First-principles data

We ran PET-OMAD-S (machine-learned potential) on CsCu3SSe in P3m1 and found that its Hill shear modulus is 9.75 GPa, its VRH-averaged elastic modulus E is 24.79 GPa, its elastic stiffness constant C11 is 37.30 GPa, its elastic stiffness constant C12 is 11.32 GPa, its elastic stiffness constant C13 is 13.05 GPa and its elastic stiffness constant C33 is 19.82 GPa.
We ran SevenNet-l3i5 (machine-learned potential) on Mo5WC6 in P-6m2 and found that its Hill shear modulus is 160.5 GPa, its VRH-averaged elastic modulus E is 421.7 GPa, its elastic stiffness constant C11 is 555.4 GPa, its elastic stiffness constant C12 is 292.8 GPa, its elastic stiffness constant C13 is 221.8 GPa and its elastic stiffness constant C33 is 837.7 GPa.
We ran PET-OMat-S (machine-learned potential) on BiAl2Sc2Sb in I4mm and found that its Hill shear modulus is 16.80 GPa, its VRH-averaged elastic modulus E is 46.07 GPa, its elastic stiffness constant C11 is 98.81 GPa, its elastic stiffness constant C12 is 38.60 GPa, its elastic stiffness constant C13 is 45.50 GPa and its elastic stiffness constant C33 is 79.76 GPa.
We ran SevenNet-l3i5 (machine-learned potential) on PbTa2O6 in C2/m and found that its Hill shear modulus is 43.41 GPa, its VRH-averaged elastic modulus E is 112.7 GPa, its highest Γ-point phonon frequency of the simulation cell is 814.8 1/cm, its νH is 0.298, its longitudinal wave velocity of the polycrystalline aggregate is 4.336 km s⁻¹ and its polycrystalline transverse sound velocity is 2.326 km s⁻¹.
We ran SevenNet-l3i5 (machine-learned potential) on GaAlCo8La2 in Immm (remark: doubtful: it relaxed to a cell whose proportions differ from the given one's by over 8%) and found that its Hill shear modulus is 39.22 GPa, its VRH-averaged elastic modulus E is 105.2 GPa, its highest Γ-point phonon frequency of the simulation cell is 320.0 1/cm, its mixing enthalpy with respect to Cmmm LaCo4Al and Cmmm LaCo4Ga is -0.093 meV per atom, its νH is 0.341 and its longitudinal wave velocity of the polycrystalline aggregate is 4.536 km s⁻¹.
When TiHf2GeC4 in P3m1 is calculated with PET-MAD-S 1.6 (machine-learned potential), the Hill shear modulus is 59.86 GPa, the VRH-averaged elastic modulus E is 158.6 GPa, the elastic stiffness constant C11 is 238.4 GPa, the elastic stiffness constant C12 is 102.5 GPa, the elastic stiffness constant C13 is 107.6 GPa and the elastic stiffness constant C33 is 242.7 GPa.
We ran r2SCAN on TiSSe in Pnma and found that its Hill shear modulus is 16.32 GPa, its VRH-averaged elastic modulus E is 41.22 GPa, its νH is 0.263, its longitudinal wave velocity of the polycrystalline aggregate is 3.543 km s⁻¹, its polycrystalline transverse sound velocity is 2.010 km s⁻¹ and its elastic Debye temperature θD is 238.3 K.
When Mg3Au2In in P4/mmm is calculated with MACE-MPA-0 (machine-learned potential), the Hill shear modulus is 20.66 GPa, the VRH-averaged elastic modulus E is 55.01 GPa, the elastic stiffness constant C11 is 73.90 GPa, the elastic stiffness constant C12 is 47.98 GPa, the elastic stiffness constant C13 is 46.46 GPa and the elastic stiffness constant C33 is 62.29 GPa.
We ran r2SCAN on WScO4 in Cmmm and found that its Hill shear modulus is 93.66 GPa, its VRH-averaged elastic modulus E is 246.2 GPa, its νH is 0.314, its longitudinal wave velocity of the polycrystalline aggregate is 7.032 km s⁻¹, its polycrystalline transverse sound velocity is 3.658 km s⁻¹ and its elastic Debye temperature θD is 538.7 K.
We ran SevenNet-0 (machine-learned potential) on AlCuSeS in Cm and found that its Hill shear modulus is 21.16 GPa, its VRH-averaged elastic modulus E is 57.41 GPa, its highest Γ-point phonon frequency of the simulation cell is 465.2 1/cm, its mixing enthalpy with respect to P3m1 CuAlSe2 and P3m1 CuAlS2 is 11.18 meV per atom, its νH is 0.357 and its longitudinal wave velocity of the polycrystalline aggregate is 4.834 km s⁻¹.
We ran MACE-MPA-0 (machine-learned potential) on AuK2Cs2Cl3 in P4/mmm and found that its Hill shear modulus is 5.48 GPa, its VRH-averaged elastic modulus E is 14.34 GPa, its highest Γ-point phonon frequency of the simulation cell is 141.2 1/cm, its mixing enthalpy with respect to Pm-3m K4AuCl3 and Pm-3m Cs4AuCl3 is 22.39 meV per atom, its νH is 0.310 and its longitudinal wave velocity of the polycrystalline aggregate is 2.434 km s⁻¹.
When ZnHgCdTe3 in P3m1 is calculated with PET-MAD-S 1.6 (machine-learned potential), the Hill shear modulus is 15.60 GPa, the VRH-averaged elastic modulus E is 41.53 GPa, the elastic stiffness constant C11 is 64.15 GPa, the elastic stiffness constant C12 is 29.15 GPa, the elastic stiffness constant C13 is 27.23 GPa and the elastic stiffness constant C33 is 74.42 GPa.
When NbSi3C3Sn in Pm is calculated with PET-OMAD-S (machine-learned potential), the Hill shear modulus is 77.49 GPa, the VRH-averaged elastic modulus E is 190.6 GPa, the νH is 0.230, the longitudinal wave velocity of the polycrystalline aggregate is 6.674 km s⁻¹, the polycrystalline transverse sound velocity is 3.953 km s⁻¹ and the elastic Debye temperature θD is 542.2 K.
We ran PET-OMat-S (machine-learned potential) on InSrP in P3m1 and found that its Hill shear modulus is 27.32 GPa, its VRH-averaged elastic modulus E is 66.12 GPa, its elastic stiffness constant C11 is 74.95 GPa, its elastic stiffness constant C12 is 20.19 GPa, its elastic stiffness constant C13 is 21.47 GPa and its elastic stiffness constant C33 is 66.15 GPa.
When MgRuTe in F-43m is calculated with PET-MAD-S 1.6 (machine-learned potential), the Hill shear modulus is 31.85 GPa, the VRH-averaged elastic modulus E is 85.90 GPa, the elastic stiffness constant C11 is 134.9 GPa, the elastic stiffness constant C12 is 74.47 GPa, the elastic stiffness constant C44 is 32.99 GPa and the νH is 0.349.
When PbCdAg2S2Se2 in Fmm2 is calculated with SevenNet-l3i5 (machine-learned potential), the Hill shear modulus is 11.17 GPa, the VRH-averaged elastic modulus E is 30.94 GPa, the νH is 0.385, the longitudinal wave velocity of the polycrystalline aggregate is 3.248 km s⁻¹, the polycrystalline transverse sound velocity is 1.407 km s⁻¹ and the elastic Debye temperature θD is 156.1 K.